Computed values

When SrLaAlGeO6 (210) (P4/nmm) is calculated with DFT (r2SCAN), the surface formation energy is 1.53 J m-2.
We ran DFT (r2SCAN) on FeCoNiGa (F-43m) and found that its formation energy per atom is -0.26 eV atom⁻¹.
When Al8NbMo3N16H8 (P63/mmc) is calculated with DFT (PBEsol), the modulus of rigidity (G) is 52 GPa and the elastic modulus is 128 GPa.
When AcCu7W8O32 (C2) is calculated with r2SCAN+U (remark: the magnetic order is undecided), the net magnetic moment μ is 0.12 μB per atom.
We ran r2SCAN+rVV10 on B2AsP (210) (Pna21) and found that its surface formation energy is 1.70 J m-2.
We ran G0W0 with spin-orbit coupling on Hg9Zn11Se16S4 (I-4) and found that its theoretical band gap is 1.21 eV.
When ErPt (P63/mmc) is calculated with DFT (r2SCAN), the modulus of rigidity (G) is 42 GPa and the elastic modulus is 111 GPa.
We ran DFT (r2SCAN) on NdCo4B (P6/mmm) and found that its modulus of rigidity (G) is 72 GPa and its elastic modulus is 187 GPa.
We ran hybrid DFT (HSE06) on LaTiClF6 (P21/m) and found that its theoretical band gap is 4.51 eV.
We ran r2SCAN+rVV10 on LiMg2CdAlS5 (051) (C2) and found that its surface formation energy is 0.80 J m-2.
We ran DFT (r2SCAN) on K7LaRhTa7O24 (R3m) and found that its modulus of rigidity (G) is 117 GPa and its elastic modulus is 291 GPa.
When Na9Al7O14 (P-3m1) is calculated with DFT (r2SCAN), the mass per unit volume is 3.31 g cm⁻³, the E_hull (compound itself excluded from the hull) is 65 meV atom⁻¹, the E_coh per atom is 5.05 eV atom⁻¹ and the density of states at the Fermi level is 0.02 per eV per atom.
We ran r2SCAN+U on MgNi2O3 (Immm) and found that its mass per unit volume is 5.72 g cm⁻³ and its E_hull (compound itself excluded from the hull) is 5 meV atom⁻¹.
We ran r2SCAN+rVV10 on CaAs2O6 (P-31m) and found that its mass per unit volume is 4.64 g cm⁻³, its E_hull (compound itself excluded from the hull) is -84 meV atom⁻¹ and its E_coh per atom is 4.83 eV atom⁻¹.
We ran DFT (r2SCAN) on AuGe6P6 (10-1) (C2/m) and found that its surface formation energy is 0.18 J m-2.
When Ba3SbTe (P3m1) is calculated with r2SCAN+rVV10, the highest magnetic moment on any atom is 0.07 Bohr magnetons, the magnetisation μ0M is 0.00 T and the unsigned degree of spin polarisation at EF is 0.00 %.